Computed values

Calculations on TeO2 [P42/mnm] with SevenNet-0 (machine-learned potential) yield an energy relative to the P212121 structure of 206.0 meV/atom.
Calculations on α-quartz SiO$_{2}$ with non-SCC DFTB (tight binding) yield an energy relative to the P212121 structure of -1.78 meV/atom.